When the reaction O-H* + Al(OMe)3 → O-Al(OMe)2* + MeOH (first ligand exchange) on (101) face of α-cristobalite (SiO2) bearing 4.9 single silanols (≡Si–OH) per square nanometre (1.63 nm² cell) is calculated with HSE06-D3(BJ)//r2SCAN+rVV10 with a ωB97M-V cluster correction (remark: not checked against measurements), the adsorption energy before reaction (negative if bound) is -1.90 eV, the reaction energy (from the separated reactants to the separated products) is -1.59 eV, the reaction energy (from the separated reactants to the adsorbed products, before desorption) is -2.66 eV and the desorption energy of the gaseous product is 1.07 eV.